An O atom (bonded to 1 In, 1 Ga and 1 Zn at 1.79 to 2.13 Å) in amorphous phase of InGaZnO4 (270 K/ps quench) (no defects, quench #3) was studied in r²SCAN with semicore states (remark: such values missed their lab check; a learned potential made the glass), where its ¹⁷O quadrupole coupling C_Q (eQV_zz/h) equals 5.00 MHz. Within LAK on r²SCAN geometries, an O atom (bonded to 3 Ga; 3.33 Å from the defect) at interstitial H (charge -1; as a hydroxyl; nearest metals Ga at 2.6 Å, Ga at 2.6 Å, Ga at 2.8 Å, Ga at 2.8 Å and Ga at 2.9 Å) in amorphous Ga2O3 (remark: such values missed their lab check; a learned potential made the glass; metals trap two of the electrons, and in HSE06 such forms are almost never as stable as charge +1) is found to have a ¹⁷O quadrupole coupling C_Q (eQV_zz/h) of 4.88 MHz. An O atom (bonded to 1 In and 3 Zn; 3.82 Å from the defect) at interstitial H (charge -1; as H on metal; nearest metals Zn at 1.7 Å, Zn at 1.9 Å, In at 2.5 Å, Zn at 2.6 Å and Zn at 2.7 Å) in a-InZnO (In:Zn = 1:5) was studied in DFT-r2SCAN (remark: such values missed their lab check; a learned potential made the glass; usually not the lowest form at this charge; the sign means little, as η is near 1), where its ¹⁷O quadrupole coupling C_Q (eQV_zz/h) equals 1.80 MHz and its asymmetry parameter of the nuclear quadrupole interaction equals 0.94. An O atom (bonded to 2 Ga and 1 Zn; to 3 Ga and 1 Zn without the defect; 2.62 Å from the defect) at interstitial H (charge -1; as H on metal; nearest metals Ga at 1.6 Å, Ga at 2.5 Å, Ga at 2.8 Å, Ga at 3.0 Å and Ga at 3.3 Å) in a-GaZnO (Ga:Zn = 5:1) was studied in DFT-r2SCAN (remark: such values missed their lab check; a learned potential made the glass; usually not the lowest form at this charge), where its ¹⁷O quadrupole coupling C_Q (eQV_zz/h) equals 4.99 MHz and its asymmetry parameter of the nuclear quadrupole interaction equals 0.42. An O atom (bonded to 3 Ga; 3.01 Å from the defect) at interstitial H (charge +1; as a hydroxyl; nearest metals Ga at 2.5 Å, Zn at 2.5 Å, In at 3.0 Å, Ga at 3.4 Å and In at 3.4 Å) in amorphous 1:4:1 indium-gallium-zinc oxide was studied in HSE06 on r²SCAN geometries (remark: such values missed their lab check; a learned potential made the glass; the sign means little, as η is near 1), where its ¹⁷O quadrupole coupling C_Q (eQV_zz/h) equals 2.74 MHz. Within HSE06 on r²SCAN geometries, an O atom (bonded to 5 Zn; to 4 Zn without the defect; 3.82 Å from the defect) at an O vacancy (charge +2; the missing O was bonded to 4 Zn; nearest metals Zn at 2.4 Å, Zn at 2.5 Å, Zn at 2.5 Å, Zn at 2.6 Å and Zn at 2.8 Å) in amorphous In-Zn oxide (In:Zn = 1:3) (remark: such values missed their lab check; a learned potential made the glass) is found to have a ¹⁷O quadrupole coupling C_Q (eQV_zz/h) of 2.23 MHz. Within HSE06 on r²SCAN geometries, an O atom (bonded to 2 Ga and 1 Zn; 2.66 Å from the defect) at interstitial H (charge -1; as H on metal; nearest metals Ga at 1.7 Å, Ga at 1.7 Å, Ga at 2.8 Å, Ga at 3.1 Å and Zn at 3.3 Å) in amorphous 2:1:1 indium-gallium-zinc oxide (remark: such values missed their lab check; a learned potential made the glass; usually not the lowest form at this charge; the sign means little, as η is near 1) is found to have a ¹⁷O quadrupole coupling C_Q (eQV_zz/h) of -4.96 MHz. An O atom (bonded to 1 Ga and 3 Zn at 1.90 to 2.09 Å) in amorphous 1:3:6 indium-gallium-zinc oxide (no defects, quench #3) was studied in HSE06 on r²SCAN geometries (remark: such values missed their lab check; a learned potential made the glass), where its ¹⁷O quadrupole coupling C_Q (eQV_zz/h) equals 3.24 MHz. Within LAK on r²SCAN geometries, an O atom (bonded to 1 In and 3 Zn; 3.59 Å from the defect) at interstitial H (charge -1; as a hydroxyl; nearest metals Ga at 2.4 Å, Ga at 2.5 Å, In at 2.6 Å, Zn at 3.0 Å and In at 3.1 Å) in amorphous In-Ga-Zn oxide (In:Ga:Zn = 5:1:3) (remark: such values missed their lab check; a learned potential made the glass; it may ionize in a larger cell; metals trap two of the electrons, and in HSE06 such forms are almost never as stable as charge +1; includes a lasting rearrangement of the glass) is found to have a ¹⁷O quadrupole coupling C_Q (eQV_zz/h) of 2.28 MHz. Within DFT-r2SCAN, an O atom (bonded to 1 In and 2 Ga; 3.28 Å from the defect) at an O vacancy (charge +2; the missing O was bonded to 2 In and 1 Zn; nearest metals In at 2.3 Å, In at 2.6 Å, Zn at 2.8 Å, Ga at 2.9 Å and Ga at 3.4 Å) in amorphous In-Ga-Zn oxide (In:Ga:Zn = 3:2:1) (remark: such values missed their lab check; a learned potential made the glass) is found to have a ¹⁷O quadrupole coupling C_Q (eQV_zz/h) of 4.45 MHz and an asymmetry parameter of the nuclear quadrupole interaction of 0.23. An O atom (bonded to 4 In; 3.33 Å from the defect) at an O vacancy (charge 0; the missing O was bonded to 4 In; nearest metals In at 1.6 Å, In at 2.1 Å, In at 2.1 Å and In at 2.7 Å) in amorphous In2O3 was studied in DFT-r2SCAN (remark: such values missed their lab check; a learned potential made the glass; it may ionize in a larger cell), where its ¹⁷O quadrupole coupling C_Q (eQV_zz/h) equals 1.80 MHz and its asymmetry parameter of the nuclear quadrupole interaction equals 0.27. An O atom (bonded to 2 In and 1 Ga; 3.48 Å from the defect) at interstitial H (charge -1; as a hydroxyl; nearest metals In at 2.6 Å, In at 2.8 Å, Zn at 2.8 Å, In at 2.9 Å and Zn at 3.0 Å) in amorphous 4:2:3 indium-gallium-zinc oxide was studied in DFT-r2SCAN (remark: such values missed their lab check; a learned potential made the glass; it may ionize in a larger cell; metals trap two of the electrons, and in HSE06 such forms are almost never as stable as charge +1), where its ¹⁷O quadrupole coupling C_Q (eQV_zz/h) equals 4.77 MHz and its asymmetry parameter of the nuclear quadrupole interaction equals 0.66.